[DFT-r2SCAN] Ga₄Gd₂InPt₃ (Cmc2₁), Mössbauer hyperfine parameters of 155Gd: ⟨δ⟩ relative to the SmPd₃ source = 0.48 mm/s
[DFT-r2SCAN] GdMoN₃ (C2/c), Mössbauer hyperfine parameters of 155Gd: ⟨δ⟩ relative to the SmPd₃ source = 0.54 mm/s
[DFT-r2SCAN] F₅Gd₃OS (Pm), Mössbauer hyperfine parameters of 155Gd: ⟨δ⟩ relative to the SmPd₃ source = 0.61 mm/s
[DFT-r2SCAN] Gd₂GeO₅ (C2/c), Mössbauer hyperfine parameters of 155Gd: ⟨δ⟩ relative to the SmPd₃ source = 0.53 mm/s
[r²SCAN+rVV10] CoGd₄I₅ (P-1), Mössbauer hyperfine parameters of 155Gd: ⟨δ⟩ relative to the SmPd₃ source = 0.44 mm/s